Simulation summary

Mo substituting for Si at the coincidence interface of tetragonal MoSi$_{2}$(110) with N-terminated TiN(111), one antisite atom per 0.71 nm², matched at 4:9 surface cells, rotated by 0.1°, TiN strained by 0.9% and 0.6% / DFT (PBEsol) (remark: not checked against measurements; an idealized interface, with no sites tried inside the TiN; the antisite atom relaxes over 1 Å off that site) / lowest segregation energy, referenced to a substitutional site in bulk MoSi$_{2}$ (negative values favour segregation) -3.28 eV
As substituting for Si at the (103)[010] symmetric tilt grain boundary in C11b MoSi2, one solute atom per 0.99 nm² / DFT (r2SCAN) (remark: not checked against measurements) / lowest segregation energy, referenced to a substitutional site in bulk MoSi$_{2}$ (negative values favour segregation) -0.11 eV
Si on the Mo site at the coincidence interface between tetragonal MoSi$_{2}$(110) and N-terminated TaN(0001) in the WC structure, substituting on the most open Mo site, one antisite atom per 0.71 nm², matched at 4:9 surface cells, rotated by 0.1°, TaN strained by 2.8% and 2.5% / DFT (r2SCAN) (remark: not checked against measurements; an idealized interface, with no sites tried inside the TaN) / energy of the segregated solute minus that of the solute on a substitutional site in bulk MoSi$_{2}$ -4.17 eV
Cl substituting for Mo at the coincidence interface of tetragonal MoSi2(110) with Si-terminated 3C-SiC(111), one solute atom per 0.71 nm², matched at 4:9 surface cells, rotated by 0.1°, SiC strained by -2% and -2.3% / DFT (r2SCAN) (remark: not checked against measurements; an idealized interface, with no sites tried inside the SiC; the solute relaxes over 1 Å off that site) / lowest segregation energy, referenced to a substitutional site in bulk MoSi$_{2}$ (negative values favour segregation) -4.25 eV